According to r2SCAN, As_i in β-silicon nitride has a dNN(As–N) at q = +3 of 2.38 Å, a dNN(As–N) at q = +2 of 2.46 Å, a dNN(As–N) at q = 0 of 2.15 Å, a dNN(As–N) at q = -1 of 2.15 Å and a dNN(As–Si) at q = -3 of 2.34 Å.